formula  case  method  remark  O 1s binding energy shift in the initial-state approximation, relative to the O mean in the pristine film [eV]  initial-state oxygen 1s core-electron binding energy minus that of the same atom without the defect [eV]
amorphous form of InGaZnO4  O atom (bonded to 1 In and 2 Ga; 3.24 Å from the defect) at an O vacancy (charge +2; the missing O was bonded to 2 Ga and 1 Zn; nearest metals Zn at 1.9 Å, Ga at 2.1 Å, Ga at 2.7 Å, In at 3.6 Å and Ga at 3.8 Å)  r2SCAN  not checked against measurements; a learned potential made the glass; includes a lasting rearrangement of the glass; without the cell's charged background, about 0.2 eV higher per unit of positive charge; with the core hole its sign may differ  0.62  0.32